Compound  System  Method  Result
substitutional Br at the Si site 5.0 Å below the Si/Ti-terminated TiSi(210) surface  lattice constants b < c < a  rev-vdW-DF2  vertical position of Br above the clean surface's outermost atoms -5.06 angstrom; off-site displacement of Br 0.48 angstrom; closest bromine–titanium contact distance 2.34 angstrom; closest bromine–silicon contact distance 2.83 angstrom; Bader charge on Br -0.87 e; max. host atom displacement 0.27 angstrom
Br substituting for one Ru atom at a depth of 2.1 Å in Al/Ru-terminated RuAl(110)  -  rev-vdW-DF2  vertical position of Br above the clean surface's outermost atoms -1.68 angstrom; off-site displacement of Br 0.55 angstrom; closest bromine–ruthenium contact distance 2.58 angstrom; closest bromine–aluminum contact distance 2.64 angstrom; Bader charge on Br -0.65 e; max. host atom displacement 0.69 angstrom